First-principles data

Calculations on tin incorporated on the magnesium sublattice in Li2Mg (space group Cmcm, orthorhombic) (1 in 12) with PBE+D3(BJ) yield a N(E) within ~0.4 eV of E_F of 0.445 states/eV per atom.

Calculations on ZrMoS3Te (space group P3m1, trigonal) with DFT-LDA (remark: doubtful: the average over energy may be far from the value at the Fermi level itself, and can even change the other way) yield a N(E) within ~0.4 eV of E_F of 0.463 states/eV per atom.

Calculations on ZrTiAl2Sb2 (space group F222) with SevenNet-l3i5 (machine-learned potential) yield a Hill shear modulus of 40.52 GPa, a Young's modulus (Voigt–Reuss–Hill average) of 108.9 GPa and a ν_H of 0.344.

Calculations on Hf2SiGeO8 (space group P-1, triclinic) with SevenNet-0 (machine-learned potential) yield an enthalpy of formation of -2.77 eV/atom.